r²SCAN predicts that ZrTaCr (Imma) has a total magnetic moment per atom of 0.00 Bohr magnetons per atom.
r²SCAN gives InNiMn2 (No. 216) a total magnetic moment per atom of 0.07 Bohr magnetons per atom.
r2SCAN+U+rVV10 predicts that Mo2KO2Cl7 (No. 15) has a total magnetic moment per atom of 0.17 Bohr magnetons per atom.
r²SCAN predicts that LaCoRhGe2 (I-4m2) has a total magnetic moment per atom of 0.00 Bohr magnetons per atom.
r2SCAN+rVV10 gives CrPSe4 (No. 12) a total magnetic moment per atom of 0.00 Bohr magnetons per atom.
r2SCAN+U+rVV10 predicts that Fe2EuBr8 (No. 12) has a total magnetic moment per atom of 0.00 Bohr magnetons per atom.
r²SCAN gives Ti3V13 (Amm2) a total magnetic moment per atom of 0.18 Bohr magnetons per atom.
r2SCAN+U gives Cs2Cu3HfF12 (R-3m) a total magnetic moment per atom of 0.00 Bohr magnetons per atom.